According to r²SCAN+D4, cubic Li₂O [#225] has a computed least direct gap of 6.27 eV.

At the LAK level, CdI2-type MgI₂ shows a computed least direct gap of 4.49 eV.